crystal & space group & system & theory & surface energy γ [J/m^2] \\
\hline
Ba1 Pt1 Si1(110) & P2$_1$3 & terminated by Ba over Ba1 Pt1 Si1 & r2SCAN & 0.91 \\
Cu3 Ti2(001) & P4/nmm & terminated by Cu over Ti, Cu, Cu and Ti & r2SCAN & 2.25 \\
barium cuprate (BaCuO$_2$) & Cmcm & (010)-oriented surface, terminated by Ba over 2 O & r2SCAN & 0.64 \\
B2 Mg3 O8 Pd1(11$\bar{1}$) & C2/m & terminated by O over 2 O & r2SCAN & 1.15 \\
As1 Bi1 Mg1 O5(100) & P$\bar{1}$ & terminated by BiO over O & r2SCAN & 0.56 \\
Gd2 O15 W4(001) & P$\bar{1}$ & terminated by 2 O over 2 W & r2SCAN & 0.54 \\
TaVO5 & P4/n & (001) surface, ending in O (out of 5 O) over Ta, 4 O (out of 5 O) and 2 V & r2SCAN & 0.53 \\
Fe5Ga3 & Cmmm & (110) surface, ending in half a plane of FeGa over FeGa and 2 Fe & r2SCAN & 1.62 \\
Ba1 Mo2 O14 P4(010) & C2/c & terminated by 2 O (out of 6 O) over half a layer of Ba, 2 P, 4 O (out of 6 O) and 2 O & r2SCAN+U & 0.79 \\
La2 Mo1 O5(101) & I4/m & terminated by O over La & r2SCAN+U & 0.79 \\
C$_{18}$H$_{20}$CuN$_4$O$_6$(010) & P$\bar{1}$ & terminated by H over O (out of COH), N, H, C, CH (out of COH), CH, C and C & r2SCAN+rVV10 & 0.23 \\
Ba1 In1 Nd1 O4(001) & P2$_1$/c & terminated by O over In & r2SCAN & 1.11 \\